{"formula": "bare monoclinic HfO2(001)", "case": "ordered monolayer of the sulfonic acid C6H6O3S (R-SO3H → RSO3* + H*, R = phenyl, H* on a surface anion), 2.53 molecules per nm², 2 per cell", "xc": "rev-vdW-DF2", "remark": "includes a rearrangement of the surface", "mean molecule–substrate bond count [per molecule]": 2, "average length of the bonds between the molecule's oxygen and surface hafnium [Å]": 2.26}
{"formula": "reactant-side complex (gas-phase ligand exchange, NbF5 + SiCl(CH3)3 → NbClF4 + SiF(CH3)3)", "case": "S = 0", "xc": "ωB97X-D3(BJ)", "Si-F bond distance (bond that forms during the reaction) [Å]": 3.28, "Mayer bond order of the new Si–F bond made by the reaction": 0.00}
{"formula": "Ga2O3 (amorphous)", "case": "H atom (neighbours Ga at 1.63 Å (which has 5 O), Ga at 1.65 Å (4 O); nearest O at 2.40 and 2.43 Å) at an O vacancy holding one H (charge 0; as H on metal; the missing O was bonded to 3 Ga; nearest metals Ga at 1.5 Å, Ga at 2.0 Å, Ga at 3.0 Å, Ga at 3.2 Å and Ga at 3.3 Å)", "xc": "LAK on r2SCAN geometries", "remark": "a learned potential made the glass; this form is never the stable one in HSE06", "s contribution to the local spin moment in the PAW sphere [electrons]": 0.000}
{"formula": "A-type lanthanum oxide", "case": "silicon substituting for lanthanum next to zirconium substituting for lanthanum, charge +1, spin 1/2, about Cs symmetry, nucleus: La with 7 O at 2.37 to 2.65 Å, 3.6 Å from the atom with the most spin, mean of 2 alike", "xc": "HSE06", "remark": "hardly checked against measurements for such a metal; this charge is never the stable one; the isotropic part lacks core polarization", "isotropic HFCC for lanthanum-139 [MHz]": 2.45, "axial component T of the ¹³⁹La A-tensor (A∥ = a_iso + 2T) [MHz]": 3.89}